DFT results

Calculations on the reaction O-H* + O-Ti(OEt)3* → (O)2Ti(OEt)2* + EtOH (later ligand exchange; following O-H* + Ti(OEt)4 → O-Ti(OEt)3* + EtOH; the grafted Ti is bonded to one O of the surface) on OH-covered a-SiO2 with 4.1 OH sites per nm² (lateral cell size 1.45 nm²) with r2SCAN+rVV10 (remark: this method missed its lab check on barriers; may be largely strain; one patch of a glass that a learned potential made) yield an activation energy E_a of 0.58 eV, a reverse barrier from the adsorbed products of 0.54 eV and an effective barrier with desorption included (largest climb from any state to a later one along the reaction path) of 1.15 eV.
Calculations on the reaction NH3(g) + C2H5* → NH2* + C2H6(g) (exchange with a surface group; the molecule's H atom bonds to the surface group's C atom, and the rest of the molecule stays on the surface) at a surface Ga atom on otherwise H-terminated GaN(0001) (H on 3 of every 4 surface atoms, including a neighbouring Ga, 1.05 nm² slab cell) with r2SCAN+rVV10 (remark: not checked against measurements; the barrier may be largely the molecule's release from another site) yield a transition-state energy relative to the adsorbed state of 1.55 eV, an E_TS relative to separated reactants of -0.39 eV and a reverse barrier from the adsorbed products of 0.33 eV.
With PBE0-D3(BJ) on r2SCAN+rVV10 geometries, we obtain for the reaction Al-N + H2 → Al-H + H-N of one molecule with one Al-N bond in glassy Al3O3N (at the bond with the lowest TS energy found) (remark: barely checked against measurements; a learned potential made the glass; probably about 0.2 eV too low, to judge by coupled cluster on molecules; the search is unsure in glasses with a metal) a reaction barrier measured from the molecule's most stable state beside the bond of 0.58 eV.
Calculations on the etch step CH3F(g) → CH3 (on 1 P) + F (on 1 In) (CH3F breaking its C-F bond) on adsorbate-free InP(110) (A = 1.47 nm² per surface cell) with r2SCAN+rVV10 (remark: not checked against measurements) yield a ΔE‡ relative to the adsorbed state of 0.64 eV, a transition state energy with respect to the separated reactants of 0.16 eV and a reverse reaction barrier of 1.80 eV.
With rev-vdW-DF2//r2SCAN+rVV10, we obtain for the etch step Cl2(g) → Cl (on 1 O and 1 Zn) + Cl (on 2 Zn), with the surface's Zn-O formed, and Zn-O parted (Cl2 breaking its Cl-Cl bond) on clean w-ZnO(10-10) (1.34 nm² slab model) (remark: not checked against measurements; a lower path may exist) an intrinsic activation barrier (referenced to the adsorbed reactants) of 0.25 eV, a TS energy relative to isolated reactants of -0.54 eV and an E_a,rev of 0.58 eV.
With r2SCAN+rVV10, we obtain for the reaction SiHCl3(g) → SiCl3* + H* (dissociative adsorption; SiCl3 goes to the Sn atom and H to the Ge atom) at the two atoms of one dimer (bare Ge and bare Sn) on clean Ge(001)-2×1 (2.56 nm² cell) (remark: this method missed its lab check on barriers) a transition-state energy relative to the adsorbed state of 0.81 eV, an E_TS relative to separated reactants of 0.37 eV, an E_a,rev of 1.76 eV and an overall reaction barrier, maximum energy rise from any state to a subsequent state of 0.81 eV.
With r2SCAN+rVV10, we obtain for the etch step SF6(g) → 3 F (each on 1 Al) + SF3 (on 1 N) (SF6 breaking its S-F bond) on adsorbate-free AlN(10-10) (0.93 nm² slab model) (remark: not checked against measurements; a spin crossing wasn't calculated) an intrinsic activation barrier (referenced to the adsorbed reactants) of 0.14 eV, a TS energy relative to isolated reactants of -0.28 eV, an E_a,rev of 5.64 eV and an effective barrier (largest energy rise from an earlier to a later state along the pathway) of 0.14 eV.
Calculations on the etch step (*Ge)GeF3 + H2O(g) → *GeH + GeF3(OH)(g) (H2O breaking the last Ge-Ge back bond; once the site has reacted with 2 F2) on (110)-oriented germanium in which every top surface atom carries one F atom (1.36 nm² slab model) with r2SCAN+rVV10 (remark: this method missed its lab check on barriers; a higher saddle may lie on the way; the saddle covers only a later part of the step) yield an intrinsic activation barrier (referenced to the adsorbed reactants) of 0.97 eV, a TS energy relative to isolated reactants of 0.16 eV and an effective barrier (largest energy rise from an earlier to a later state along the pathway, including desorption) of 0.97 eV.
Calculations on the reaction NH2* → NH* + H* (ligand's decomposition on a metal; following NH3 → NH2* + H) on Ir(111) surface, no adsorbates or surface termination groups (lateral cell area of 1.02 nm²) with r2SCAN+rVV10 (remark: not checked against measurements) yield a barrier height of 1.09 eV and an E_a,rev of 1.17 eV.
Calculations on the reaction N-H* + Ta(NMe2)5 → N-Ta(NMe2)4* + HNMe2 (first ligand exchange) on TiN(111), with a full layer of NH in the places of the next N (0.93 nm² cell) with RPBE//r2SCAN+rVV10 (remark: r2SCAN+rVV10 missed its lab check on barriers; crowded by its periodic images; the path was followed in a higher electronic state) yield a transition-state energy relative to the adsorbed state of 3.64 eV, an E_TS relative to separated reactants of 4.22 eV and an E_b,rev from an intermediate state of 0.50 eV.
With HSE06-D3(BJ)//r2SCAN+rVV10, we obtain for the ligand transfer F* + SiHCl(CH3)2 → Cl* + SiHF(CH3)2, which hands Cl to a top Sc atom (originally bonded to 5 F) on 5-fold site on the ScF3(100) surface (A = 1.62 nm² per surface cell) (remark: r2SCAN+rVV10 missed its lab check on barriers; a lower path may exist) a ΔE‡ relative to the adsorbed state of 0.72 eV, a transition state energy with respect to the separated reactants of -0.30 eV and a reverse barrier from the adsorbed products of 0.73 eV.
Calculations on the reaction C2H5* → H* + C2H4(g) (β-hydride elimination; the group's β H atom goes to a surface As atom that is bonded to its site) at two atoms of one trimer (As-C2H5 and bare As) on otherwise clean GaAs(111)B-2×2 (1.66 nm² cell) with rev-vdW-DF2//r2SCAN+rVV10 (remark: not checked against measurements; a higher saddle may lie on the way; other bonds change too; the forward barrier counts from a state in which a bond has already changed; the saddle covers only part of the step; the surface rearranged as it relaxed) yield a forward barrier from the beginning of the reaction path of 1.58 eV and a reverse barrier from the adsorbed products of 0.52 eV.
Calculations on the ligand transfer F* + SiCl2(CH3)2 → Cl* + SiFCl(CH3)2, which hands Cl to a top Zr atom (originally bonded to 6 F) on β-ZrF4(-111) surface (A = 1.80 nm² per surface cell) with r2SCAN+rVV10 (remark: this method missed its lab check on barriers; the barrier may be largely the molecule's release from another site) yield a ΔE‡ relative to the adsorbed state of 1.01 eV, a transition state energy with respect to the separated reactants of 0.31 eV, a reverse barrier from the adsorbed products of 1.04 eV and an overall activation energy with desorption included, taken as the largest climb from any state to a later one of 1.01 eV.
Calculations on the etch step *OH + *OH → *O + H2O(g) (H2O forming from OH and a neighbouring OH; once the site has reacted with 2 HBr) on clean m-WO3(001) (A = 1.08 nm² per surface cell) with rev-vdW-DF2//r2SCAN+rVV10 (remark: not checked against measurements; the initial surface may have a lower form) yield an activation energy barrier of 0.88 eV and a reverse barrier from the adsorbed products of 1.08 eV.
With r2SCAN+rVV10, we obtain for the reaction AsH2C(CH3)3(g) → AsHC(CH3)3* + H* (dissociative adsorption; AsHC(CH3)3 goes to the Ga atom and H to the P atom) at the two atoms of one dimer (bare Ga and bare P) on clean GaP(001)-2×4 with mixed dimers (2.36 nm² cell) (remark: this method missed its lab check on barriers) a transition-state energy above the adsorbed reactants of 0.87 eV, a TS energy relative to isolated reactants of -0.04 eV and an E_a,rev of 1.12 eV.
With HSE06-D3(BJ)//r2SCAN+rVV10, we obtain for the etch step (*Si)2(*SiCl)SnCl → the surface without it + SnCl2(g) (SnCl2 leaving, with its neighbour's Cl; Sn in place of the reacting Si atom) on Si(100)-2×1 with the dangling bond of every dimer atom saturated by one Cl (1.18 nm² slab model) (remark: r2SCAN+rVV10 missed its lab check on barriers; a structure isn't fully relaxed; for the first to leave a perfect terrace; the saddle may be that of another motion) a ΔE‡ of 4.11 eV and a reverse barrier height (from an intermediate state) of 0.42 eV.
With ωB97M-V//r2SCAN+rVV10, we obtain for the ligand transfer O* + WOF4 → O-WOF3* + F*, which hands F to a top Hf atom (originally bonded to 6 O) on clean m-HfO2(-111) (A = 1.31 nm² per surface cell) (remark: not checked against measurements; a higher saddle may lie on the way; the saddle covers only part of the step; the saddle may be that of another motion) a ΔE‡ relative to the adsorbed state of 0.54 eV, a transition state energy with respect to the separated reactants of -2.88 eV and a reverse reaction barrier of 0.15 eV.
With r2SCAN+rVV10, we obtain for the reaction Ge-Se + NH3 → Ge-NH2 + H-Se of one molecule with one Ge-Se bond in glassy GeSe (for a representative 2.4 Å Ge–Se bond, attacked Ge coordinated by 2 Se and 2 Ge, leaving Se by 2 Ge, Ge–Se–Ge angle 96°) (remark: barely checked against measurements; a learned potential made the glass; other bonds change too; probably about 0.2 eV too low, to judge by coupled cluster on molecules; the highest of 2 saddles; includes the molecule's move from another atom, where it may react more easily; the attacked bond doesn't fully break) a reaction barrier measured from the molecule's most stable state beside the bond of 1.84 eV.
With HSE06-D3(BJ)//r2SCAN+rVV10, we obtain for the reaction Ta(NMe2)5 → Ta(NMe2)4* + NMe2* (dissociative adsorption) on bare α-Al2O3(0001) (1.37 nm² cell) (remark: r2SCAN+rVV10 missed its lab check on barriers) a transition-state energy above the adsorbed reactants of 0.39 eV, a TS energy relative to isolated reactants of -2.69 eV, an E_a,rev of 1.81 eV and an effective barrier (largest climb from any state to a later one along the reaction path) of 0.39 eV.
With ωB97M-V//r2SCAN+rVV10, we obtain for the ligand transfer F* + SiH4 → H* + SiH3F, which hands H to a top Li atom (originally bonded to 5 F) on LiF(100) (1.18 nm² cell) (remark: r2SCAN+rVV10 missed its lab check on barriers; no saddle was found; the product has a lower form) a ΔE‡ relative to the adsorbed state of 3.62 eV and an overall activation energy with desorption included, taken as the largest climb from any state to a later one of 3.62 eV.
Calculations on the etch step (*Si)SiH3 + *Ge-H → *Si-*Ge + SiH4(g) (SiH4 leaving, with a neighbour's H; once the site has reacted with 2 H2) on Si0.5Ge0.5(100)-(2×1), with one H on each dimer atom (at the Si that starts bonded to H at 1.48, H at 1.49, H at 1.49 and Si at 2.35 Å, whose 2.35 Å bond breaks, 1.22 nm² cell) with rev-vdW-DF2//r2SCAN+rVV10 (remark: r2SCAN+rVV10 missed its lab check on barriers; a lower path may exist; one random arrangement of the alloy) yield a ΔE‡ of 1.92 eV and an effective barrier (largest energy rise from an earlier to a later state along the pathway, including desorption) of 1.92 eV.
With r2SCAN+rVV10, we obtain for the reaction CH3* + H* → CH4(g) (recombinative desorption) at an adatom and the nearest rest atom (N-CH3 and In-H) on otherwise H-covered InN(0001)-2×2 with N adatoms (1.30 nm² cell) (remark: this method missed its lab check on barriers; a lower path may exist) a barrier height of 3.91 eV and a reverse barrier from the adsorbed products of 2.66 eV.
With r2SCAN+rVV10, we obtain for the etch step (*N)2SiF2 + HCl(g) + NH3(g) → (*N)SiClF2 + *NH + NH3(g) (HCl breaking the Si-N back bond, with NH3 as the proton's relay; once the site has reacted with 1 HF; the site also has a dative bond to *NH2) on (0001) surface of β-Si3N4 terminated by NH2 (6.0 nm⁻²) and NH (6.0 nm⁻²) (1.50 nm² slab model) (remark: this method missed its lab check on barriers; a higher saddle may lie on the way; other bonds change too; the saddle covers only a later part of the step) an intrinsic activation barrier (referenced to the adsorbed reactants) of 2.82 eV and a TS energy relative to isolated reactants of 1.11 eV.
With rev-vdW-DF2//r2SCAN+rVV10, we obtain for the reaction H2 → H* + H* (dissociative adsorption) on W(110) with a 0.5 ML p(2×1) O overlayer in threefold hollow sites (lateral cell area of 1.13 nm²) (remark: r2SCAN+rVV10 missed its lab check on barriers; a barrierless path may exist) a transition-state energy relative to the adsorbed state of 0.11 eV, an E_TS relative to separated reactants of 0.05 eV, an E_a,rev of 0.94 eV and an overall reaction barrier, maximum energy rise from any state to a subsequent state of 0.11 eV.